Computed values

| Compound | Space group | Method | Result | observed |
|---|---|---|---|---|
| SrMnPtO6 | P312 | r²SCAN shifted to the HSE06 gap | long-wavelength refractive index 2.95; electronic dielectric constant 8.70; Δn(λ → ∞) 0.713; birefringence Δn at 589 nm 1.798; absorption threshold for vertical transitions at α = 1 μm⁻¹ 1.26 eV; calculated absorption onset relative to the band gap 0.13 eV | - |
| Rb3NbF8 | P63mc | r²SCAN shifted to the HSE06 gap | long-wavelength refractive index 1.51; electronic dielectric constant 2.27; index of refraction n for 589 nm light 1.52; Δn(λ → ∞) 0.008; birefringence Δn at 589 nm 0.009; Abbe number 69 | - |
| shortite Na2Ca2(CO3)3 | - | r²SCAN shifted to the HSE06 gap | long-wavelength refractive index 1.58; electronic dielectric constant 2.50; index of refraction n for 589 nm light 1.59; Δn(λ → ∞) 0.055; birefringence Δn at 589 nm 0.058; Abbe number 64 | refractive index = 1.555 (shortite, at 589 nm, single listed index) |
| CsBi4F13 | I-4 | r²SCAN shifted to the HSE06 gap | long-wavelength refractive index 1.73; electronic dielectric constant 3.00; index of refraction n for 589 nm light 1.76; Δn(λ → ∞) 0.004; birefringence Δn at 589 nm 0.003; Abbe number 46 | - |